| compound | symmetry | system | method | remark | result |
|---|---|---|---|---|---|
| adsorbed Nb cluster of size n = 3 on Mo(110) | - | lowest-energy flat-lying configuration | r2SCAN+rVV10 | - | shortest Nb-Nb distance within the cluster 2.74 Å; shortest distance to a surface Mo atom 2.50 Å; net Bader charge on the cluster 0.70 e; net Hirshfeld spin moment on the cluster 0.0 μB; adhesion energy against the free cluster frozen in this shape (positive if bound) 14.09 eV |
| Na adatom on Pt(100) | - | - | transition-state theory on PBEsol with r2SCAN+rVV10's prefactor | the same calculation in r2SCAN+rVV10 missed its lab check on barriers | rate per path of hopping in the easiest direction (25 °C) 3.6e+09 s⁻¹; rate per path of hopping in the easiest direction (100 °C) 1.3e+10 s⁻¹; rate per path of hopping in the easiest direction (250 °C) 6e+10 s⁻¹ |
| diamond cubic Si | - | complex formed by substitutional Ga and substitutional Ga, total magnetization (μB): 1 for q = -1, 0 for q = -2 | r2SCAN + one-dimensional multiphonon theory with HSE06 coupling | the pair isn't bound at some charges; other routes probably dominate; such values missed their lab check badly, and real capture can be far faster | direct multiphonon capture cross-section at 300 K (electron capture at charge -1) 5.3e-20 cm² |
| Sn-doped polar orthorhombic ZrO₂ (Pca2₁) with Sn on 6.25% of cation sites | - | uniform cation-plane-crossing switching path through Pbcm (oxygen crosses), (111) film, ε_biax = -2%, one quasirandom Zr₃₀Sn₂O₆₄ cell | DFT-PBEsol | the same calculation in r2SCAN+rVV10 missed its lab check; real films switch at far lower fields | intrinsic coercive field from the path's steepest slope (forward) 13.0 MV/cm; intrinsic coercive field from the path's steepest slope (backward) 13.1 MV/cm |
| AlN(101̄0), outermost Al atoms each bonded to one NH₂, outermost N atoms each bonded to one H | - | reaction N-AlMe2* + NH2 → N-AlMe(NH2)* + Me (ligand's substitution by a radical; following N-H* + AlMe3 → N-AlMe2* + CH4; the grafted Al is bonded to one N and one NH2 of the surface), 0.93 nm² supercell | HSE06-D3(BJ)//r2SCAN+rVV10 | not checked against measurements | activation barrier (from the adsorbed state) 1.04 eV; transition-state energy (relative to the separated reactants) 0.69 eV; reverse barrier (from the adsorbed products) 2.12 eV |
| PtAl₂ | Fm3̄m | free-standing [110] nanowire (d = 1.05 nm), 21 atoms/cell, cell formula Al₁₄Pt₇ | PBEsol on rescaled r2SCAN geometries | this method missed its lab check on elements' work functions; partly reconstructed from the ideal cut | work function 4.28 eV |
| sapphire (Al₂O₃) | - | complex formed by Al-site C and Al-site La, most stable geometry for each charge state | DFT-r2SCAN | not checked against measurements | transition level above valence band (+2/+1) 0.54 eV; pressure coefficient of the transition level's height above the valence band (+2/+1) 4 meV/GPa; pressure coefficient of the transition level's depth below the conduction band (+2/+1) 46 meV/GPa |
| LiF(100) | - | ligand transfer F* + Hhfac → hfac* + HF, which hands hfac to a top Li atom (originally bonded to 5 F), 1.18 nm² cell | r2SCAN+rVV10 | - | zero-point correction to the adsorption energy before reaction 0 eV |